boron at the Σ9 (221)[1-10] symmetric tilt grain boundary in bcc tungsten, lowest-energy site, one solute atom per 0.90 nm²
functional: r²SCAN
shortest B-W distance from the solute: 2.27 Å
Bader charge of the B solute: -1.03 e
Voronoi volume of the B solute: 12.0 Å³